With PBEsol, we obtain for the N adatom on the (110) surface of intermetallic NiAl (Pm$\bar{3}$m) ((5 4 $\bar{1}$) vicinal, unreconstructed, [1$\bar{1}$1] step direction, terrace width 10.5 Å, 1 N/9.9 Å of step, N at step with 1 Ni(edge) + 1 Al(edge) + 1 Al(terrace) neighbours) a Δz above the unrelaxed step-edge atoms of 0.87 Å, an in-plane offset Δx from the unrelaxed step edge in the step-down direction of -0.78 Å and a minimum N-Ni distance of 1.81 Å.
Calculations on amorphous indium gallium zinc oxide (In:Ga:Zn = 10:1:1 in atomic ratio) with interstitial hydrogen (177-atom supercell, sample 2, E$_F$ at the CBM, referenced to ½H$_2$) with HISS (remark: a learned potential made the glass; the activation energy is too high, to judge by measurements) yield an E$_f$ + E$_m$ (lowest formation energy, long-range migration barrier), q = +1 of 0.14 eV.
Calculations on a Zn atom (bonded to 4 O at 1.88 to 2.08 Å) in a-In–Ga–Zn–O with cation ratio In:Ga:Zn = 2:3:1 (non-defective cell, melt-quench realization 8) with r2SCAN with semicore states (remark: such values missed their lab check; a learned potential made the glass) yield a ⁶⁷Zn C_Q of 23.4 MHz.
With PBEsol, we obtain for the band of the bend of OH bonded to Ga and In (mixed with the Hf-O stretch of OH bonded to Hf and In; the lower in wavenumber of 2 such; one mode per cell) at the reacting site before the step O-H* + O-HfCl3* → (O)2HfCl2* + HCl (earlier: HfCl4 binds at O-H and loses Cl as HCl) on amorphous InGaZnO4 with 6.9 OH per nm² (1.2 nm² cell) (remark: not checked against measurements; one small patch, and a learned potential made the glass; rough, from few k-points) an infrared intensity per cell, sum of the two in-plane polarizations of 44 km/mol.
With PBEsol + Boltzmann transport, we obtain for L12 NbRu$_3$ (Pm$\bar{3}$m) (remark: the same calculation in r2SCAN missed its lab check) a resistivity due to electron-phonon scattering at 295 K of 11.9 uOhm cm and a resistivity due to electron-phonon scattering at 373 K of 15.4 uOhm cm.
With harmonic transition-state theory on RPBE//rev-vdW-DF2, we obtain for CCH$_2$CHCCCHCHC* → CH$_2$CHCCCHCHC* + C* on Ir(100) a log₁₀ of the forward rate constant k$_f$ (s⁻¹) at 200 °C of -4.5, a log₁₀ of the forward rate constant k$_f$ (s⁻¹) at 300 °C of -1.4, a log₁₀ of the forward rate constant k$_f$ (s⁻¹) at 400 °C of 0.8 and a log10 of the reverse rate coefficient in s⁻¹ per surface site at 300 °C, for unit coverages of the reacting species of -5.2.
With HSE06, we obtain for the (B$_\text{Si}$ + Ga$_\text{Si}$) complex in α-quartz SiO$_2$ (energetically preferred configuration in each charge state) (remark: the supercell may bias an open shell's anisotropy; not checked against measurements) a lowest principal elastic dipole moment at charge -1 and E$_F$ = E$_v$ (positive sign: defect expands the lattice) of -4.7 eV, an elastic dipole P$_{mid}$ (intermediate eigenvalue, positive for outward expansion of the crystal), charge -1, E$_F$ = VBM of -0.8 eV and a highest principal component of the elastic dipole tensor, P$_{max}$ (charge state -1, Fermi level at the valence band maximum, positive for expansion of the host) of 2.9 eV.
Calculations on Rh impurity in titanium silicide TiSi$_2$ (Cmcm) (Δμ$_i$ ≤ 0 and vacancy E$_f$ ≥ 0 as the only bounds on the rich limits, no limits from other compounds) with optB86b-vdW on r2SCAN geometries (remark: not checked against measurements) yield an equilibrium activation energy for diffusion by the interstitial mechanism, relative to its most stable site (Ti-rich limit) of 5.07 eV and an equilibrium activation energy for diffusion by the interstitial mechanism, relative to its most stable site (Si-rich limit) of 4.22 eV.
Calculations on gaseous SiH(OMe)3 (name: trimethoxysilane) with binary-encounter-Bethe (BEB) theory on G0W0 levels//ωB97X-D3(BJ) (remark: not checked against measurements) yield a Maxwellian electron-impact ionization rate coefficient at T$_e$ = 2 eV of 2.2e-16 m³/s, a Maxwellian electron-impact ionization rate coefficient at T$_e$ = 3 eV of 2.3e-15 m³/s, a Maxwellian electron-impact ionization rate coefficient at T$_e$ = 5 eV of 1.8e-14 m³/s and a Maxwellian electron-impact ionization rate coefficient at T$_e$ = 10 eV of 1e-13 m³/s.
Calculations on Pd migration by the interstitial mechanism in zinc-blende ZnS (F-43m) (path: the lowest for long-range travel, charge 0) with HSE06 (remark: not checked against measurements) yield a lowest principal value of the elastic dipole difference, saddle point minus orientation-averaged ground state (positive = expansive) of 0.8 eV, a middle eigenvalue of ΔP = P$_{saddle}$ − ⟨P$_{ground}$ state⟩, with ⟨ ⟩ the average over orientations (positive for lattice expansion) of 2.0 eV and a max. principal value of the migration dipole tensor, transition state minus orientational average of the ground state (> 0 for expansion) of 3.0 eV.
Calculations on Ta at the Σ3 (112)[1-10] symmetric tilt grain boundary in fcc Rh (substituting for Rh, 2.83 solute atoms per nm²) with r2SCAN + Landauer transport (remark: this method missed its lab check on pure metals' clean boundaries; the solute hardly binds there; the solute's site lies off the boundary plane; may not be converged) yield an increase in resistance-area product over the clean boundary of 0.132 fΩ m², an AR of 0.500 fΩ m², a mean electron reflectivity of 53.6 % and a Landauer G/A of 1.073 ×10¹⁵ S/m².
Calculations on an O atom (bonded to C, and to Ti of the surface) of intact adsorbed HCOOH on fluorinated anatase TiO$_2$ (101) with 5.2 terminal F per nm² plus 5.2 bridging F per nm² (surface coverage 0.86 nm⁻²) with HSE06 ΔSCF on r2SCAN+rVV10 geometries (remark: its lab check passed, but had no case like this) yield an E$_B$(O 1s) (adsorbate-free surface E$_{vac}$ = 0, calibrated to one experimental line) of 539.50 eV and an E$_B$(O 1s) − E$_B$(substrate O 1s) of 1.96 eV.
With HSE06, we obtain for the (Ca$_\text{Ga}$ + Sn$_\text{Ga}$) complex in β-Ga$_2$O$_3$ (charge +1, spin 1/2, on the Ga site with 6 O at a mean 2.00 Å and the Ga site with 6 O at a mean 2.00 Å, about C1 symmetry, nucleus: Ca with 6 O at 2.12 to 2.32 Å, part of the defect, 2.3 Å from the atom with the most spin) a C$_Q$(⁴³Ca) of -4.13 MHz, an EFG asymmetry (V$_{xx}$ − V$_{yy}$)/V$_{zz}$ of 0.25, a spin density integrated over the atom's Voronoi cell of -0.001 electrons, a spin-up minus spin-down s occupation in the atom's PAW sphere of -0.001 electrons and a d-projected spin magnetization within the atom's PAW sphere of -0.001 electrons.
With PBEsol, we obtain for t-phase ZrO$_2$ (space group P42/nmc) with 6.25 cation% Ca and 6.25 cation% Mo (no applied stress, one SQS realization with cell contents Zr$_{28}$Ca$_2$Mo$_2$O$_{64}$) (remark: not checked against measurements) a shortest pseudocubic lattice parameter of 5.084 Å, a b$_{pc}$ (a$_{pc}$ ≤ b$_{pc}$ ≤ c$_{pc}$) of 5.117 Å and a largest pseudocubic lattice parameter of 5.178 Å.
Calculations on the (Ga$_\text{Al}$ + H$_\text{i}$) complex in corundum (Al$_2$O$_3$) (charge 0, spin 1/2, about C3 symmetry, nucleus: Al with 6 O at 1.85 to 1.98 Å, 3.67 Å from the atom with the most spin, mean of 3 alike, the lower in isotropic coupling's size of 2 such) with r2SCAN on HSE06 geometries (remark: this charge is never the stable one) yield a ²⁷Al nuclear quadrupole coupling constant (NQCC) of 2.07 MHz and a spin density integrated over the atom's Voronoi cell of 0.001 electrons.
Calculations on Mo$_\text{i}$ in sinoite (Si$_2$N$_2$O) (lowest-energy state along the hop path) with PBEsol (remark: a rival form or path lies close; not checked against measurements) yield a relaxation volume for q = +2, E$_F$ at the VBM of -4.9 Å^3 and a relaxation volume in charge state +2 with the Fermi level at the conduction band minimum of 15.9 Å^3.
With r2SCAN, we obtain for the (C$_\text{N}$ + Ca$_\text{Al}$) complex in aluminum nitride AlN (charge state 0) an Al Bader charge (mean of 3 atoms, 2.3 Å from defect centre) of 2.37 e, a QTAIM charge of a single N atom 2.8 Å away from the defect centre of -2.31 e, a partial charge q from Bader analysis of one N atom 2.9 Å away from the defect center, the lower in signed value of 2 types there of -2.39 e, a mean Bader charge on the 2 N atoms in the higher-valued of 2 groups at 2.9 Å from the defect centre of -2.29 e, a QTAIM charge of a single N atom 3.2 Å away from the defect centre of -2.40 e and an Al Bader charge (mean of 2 atoms, 3.4 Å from defect centre) of 2.40 e.
Calculations on Cu-on-In substitutional defect near the amorphous HfO$_2$/amorphous In$_3$GaZn$_2$O$_8$ heterointerface (within a-In$_3$GaZn$_2$O$_8$, 0.6 Å beyond interface 2, first shell of 6 O) with r2SCAN (remark: one site in one model; a lower electronic state wasn't relaxed; not converged with the cell's size) yield an effective correlation energy U for defect charge q = -1 of 1.51 eV.
With CCSD(T) with measured sublimation enthalpies and rev-vdW-DF2's formation energy of the solid, we obtain for the reaction 1/2 [Cu(Me-amd)]2(g) + 7/6 [AlCl3]2(g) + 7/2 H2(g) → CuAl2(s) + 1/3 AlH2(Me-amd)(g) + 2/3 CH3CHNCH3(g) + 2/3 HCN(g) + 7 HCl(g) (Me-amd: N,N'-dimethylacetamidinate) a ΔH$_r$ at 298 K of 8.98 eV.
With r2SCAN+rVV10//rev-vdW-DF2, we obtain for SiH$_3$N(CH$_3$)$_2$* dissociation to SiH$_2$N(CH$_3$)$_2$* and H* on the Co/Si-terminated CoSi(100) surface at a preadsorbed Cl coverage of 8.5 nm⁻² (surface cell area 1.17 nm²) (remark: the same calculation in rev-vdW-DF2 missed its lab check on clean surfaces' barriers; the surface itself rearranges; the energy of spin polarization is rev-vdW-DF2's; the layer rearranges into a higher form than its reference, and a lower one may exist; the slab's lower magnetic state isn't used; it binds differently on the clean surface) a ΔΔE_TS (covered − clean, each vs. gas phase) of 2.46 eV.
With HSE06 on r2SCAN geometries, we obtain for a Ga atom (with a share of the trapped electrons; neighbours O at 1.79, 1.97 and 1.99 Å; nearest metal Ga at 2.44 Å; 1.23 Å from the defect) at an O vacancy (charge 0; the missing O was bonded to 2 Ga and 1 Zn; nearest metals Ga at 1.2 Å, Ga at 1.5 Å, Zn at 2.7 Å, Ga at 3.5 Å and Zn at 3.6 Å) in amorphous gallium zinc oxide with an atomic Ga:Zn ratio of 2:1 (remark: such values missed their lab check; a learned potential made the glass; includes a lasting rearrangement of the glass) a C_Q (e²qQ/h) of ⁷¹Ga of -41.1 MHz and an electric-field-gradient (EFG) asymmetry η of 0.05.
Calculations on nickel atoms randomly occupying cobalt lattice sites in cobalt silicide CoSi$_2$ (Fm$\bar{3}$m) (17% of Co sites, equivalent to 5.8 per 100 total lattice sites) with PBEsol yield a minimum Ni–Ni nearest-neighbor distance of 3.74 Å, a closest Ni···Co contact of 3.73 Å, a closest Ni···Si contact of 2.30 Å, a minimum Co–Co nearest-neighbor distance of 3.74 Å, a closest Co···Si contact of 2.26 Å and a minimum Si–Si nearest-neighbor distance of 2.62 Å.
Calculations on the gas-phase ligand exchange Ru(MeCp)2 + Al(CH3)3 → Ru(MeCp)(CH3) + Al(MeCp)(CH3)2 with PBE0-D3(BJ)//ωB97X-D3(BJ) (remark: not checked against measurements) yield a heat of reaction ΔH at 298 K of 297.0 kJ/mol.
Calculations on an O atom (bonded to 3 In and 1 Zn; 3.03 Å from the defect) at an O vacancy holding two H (charge 0; as two H on metals; the missing O was bonded to 3 In and 1 Zn; nearest metals In at 2.1 Å, In at 2.1 Å, Zn at 2.3 Å, In at 2.5 Å and Zn at 2.9 Å) in a-In–Ga–Zn–O with cation ratio In:Ga:Zn = 3:1:1 with r2SCAN (remark: such values missed their lab check; a learned potential made the glass) yield a ¹⁷O QCC (C_Q) of 2.63 MHz and an electric-field-gradient (EFG) asymmetry η of 0.36.